- Co overlayer of adatoms on Si-terminated CoSi2(111), 1.12 nm² cell: rev-vdW-DF2 (remark: the surface itself rearranges; at best metastable in rev-vdW-DF2; lies above a mixture of thinner and denser layers in rev-vdW-DF2) work function at an adsorbate density of 13.5 nm⁻² 4.69 eV, average Bader charge per adsorbate at a coverage of 13.5 nm⁻² -0.33 e, work function at an adsorbate density of 16.1 nm⁻² 4.66 eV, average Bader charge per adsorbate at a coverage of 16.1 nm⁻² -0.26 e, work function at an adsorbate density of 21.5 nm⁻² 4.93 eV, average Bader charge per adsorbate at a coverage of 21.5 nm⁻² -0.15 e